r²SCAN+rVV10 predicts that monoclinic CuIrTe4 in C2/m has a size of the Ir NMR quadrupolar coupling CQ of 137 MHz and a highest Ir NQR frequency of 68.5 MHz.
r²SCAN + spin-orbit coupling predicts that holes in tetragonal NdTeCl in P4/nmm (remark: The undoped crystal's own electrons and holes change the coefficient by 10 μV/K or more up to 10¹⁸ per cm³ at 600 K and up to 10¹⁹ at 900 K, and the second set's often at heavier doping and lower temperature too. Those values hang on the gap, and on giving electrons and holes the same relaxation time. r2SCAN usually makes a gap too narrow. In the DFT code and without spin-orbit coupling, HSE06 gives these bands a gap of 1.00 eV) has a S (900 K, doping 1e+18 cm⁻³) of 17 μV K⁻¹.
r²SCAN with HSE06 band edges predicts that K on Hf's site in HfO2 in Pca21 (in the growth that favours it most) has a formation energy (charge -1, Fermi level at VBM) of 7.18 eV, a formation energy (charge -2, Fermi level at VBM) of 8.41 eV and a formation energy (charge -3, Fermi level at VBM) of 10.17 eV.
r²SCAN with HSE06 band edges predicts that Fe on Sb's site in Sb2O3 in Pccn (in the growth that favours it most) (remark: further charges may be stable) has a formation energy (charge +1, Fermi level at VBM) of 0.90 eV and a formation energy (charge 0, Fermi level at VBM) of 1.50 eV.